Simulation summary

At the PET-OMat-S (machine-learned potential) level, CuZn4As3 (P-6m2) shows an E_form of 0.09 eV per atom. At the DFT-LDA level, Hf3Nb2Ga3 (P6_3/mcm) shows an E_form of -0.51 eV per atom. At the GGA-PBEsol level, Co6TiSiGe5 (P6mm) shows an E_form of -0.40 eV per atom. According to SevenNet-0 (machine-learned potential), GaAlO3 (R-3) (R-3 order with 62% unlike pairs) has an E_form of -2.43 eV per atom. According to DFT-LDA, SnGe2Si3N8 (Pm) (remark: doubtful: it includes the strain energy of another functional's geometry) has an E_form of -0.82 eV per atom. According to GGA-PBE, Pb2CdSe3 (P-3m1) has an E_form of -0.53 eV per atom. According to GGA-PBE, rutile-type SiO2 has an E_form of -2.53 eV per atom. Experimentally, it has a formation enthalpy of -874.4 kJ/mol (stishovite, 298 K). According to GGA-PBEsol, CoPd (Pm-3m) has an E_form of 0.21 eV per atom.